Q: What does r²SCAN give for Ba2 Sr1 Te3 (No. 164)?
A: The calculated energy gap is 2.01 eV.

Task: estimate the HISS result for Ba1 Mn2 Sb2 Sn2 Sr1 (No. 38).
Answer: calculated energy gap 0.00 eV

Q: What does RS-DDH give for CN (Pnnm)?
A: The calculated energy gap is 5.47 eV.

Q: What does HSE06 give for Ba4 Se1 Te3 (No. 65)?
A: The calculated energy gap is 2.39 eV.

Q: What does DD-PBE0 give for Rb1 Te2 Y1 (No. 166)?
A: The calculated energy gap is 2.18 eV.

Task: estimate the HISS result for Al3 Ge3 Nb2 Ni4 (No. 139) (at p = 5 GPa).
Answer: calculated energy gap 0.00 eV

Task: estimate the r²SCAN result for ZnO (zinc oxide) (No. 156) ((0001) plane strained biaxially by +1.2%).
Answer: calculated energy gap 1.16 eV
In the lab, unstrained ZnO (wurtzite, P63mc) shows a band gap of 3.37 eV (bulk).

Q: What does GFN1-xTB (tight binding) give for Be1 Cl4 Cu2 (No. 121) (at p = 4 GPa)?
A: The calculated energy gap is 3.16 eV.